According to rVV10, CaAu₂F₈ (space group C2/m, #12) has an enthalpy of formation of -1.9 eV per atom.